bixbyite indium(III) oxide, Be replacing In (Be_In), charge +1, spin 1, on the In site with 6 O at a mean 2.19 Å, about C1 symmetry, nucleus: In with 6 O at 2.14 to 2.32 Å, 2.24 Å from the atom with the most spin; PBEsol on HSE06 geometries (remark: a lower, rearranged state exists; the sign means little, as η is near 1); quadrupole coupling eQVzz/h of ¹¹⁵In 174 MHz